optB88-vdW//rev-vdW-DF2 run on reaction AlH(hfac)* → AlH* + hfac* on Al/Cu-terminated η2-CuAl(001) (axes b < c < a), hfac: hexafluoroacetylacetonate (remark: this method puts whole depositions too far uphill) finished: reaction energy (each species adsorbed separately) = 0.75 eV
PBE0-D3(BJ) on r2SCAN+rVV10 geometries run on glassy Hf2Si2O5N2, reaction Si-N + HCl → Si-Cl + H-N of one molecule with one Si-N bond, at one 1.7 Å bond picked for a low transition state, with the attacked Si bonded to 3 O and 1 N, and the leaving N to 2 Si and 2 Hf at angles of 88°, 121° and 142° to the bond (remark: a learned potential made the glass) finished: calculated gap of the cell at Γ (before the molecule comes) = 4.96 eV, calculated gap of the cell at Γ (with the molecule beside it, before it reacts) = 4.99 eV
HISS run on near-interface Zn_Si in a-SiO2/a-InGaZnO4 (model 2), 1.9 Å into the amorphous SiO2 from interface 2, at a site bonded to 4 O, Fermi level at the VBM of amorphous InGaZnO4, against hcp Zn and Si (remark: one site in one model; includes a wider rearrangement of the stack; a hybrid's energy for a metal is a doubtful reference; not checked against measurements) finished: formation energy (charge 0) = 7.69 eV, formation energy (charge -1) = 10.19 eV
HISS run on oxygen vacancy in amorphous mixed Ga–Zn oxide, metal ratio Ga:Zn = 5:1, Fermi level at the conduction band minimum, against ½O2 (remark: a learned potential made the glass; not checked against measurements) finished: standard deviation over samples of the formation energy at the most stable site (charge +2) = 0.25 eV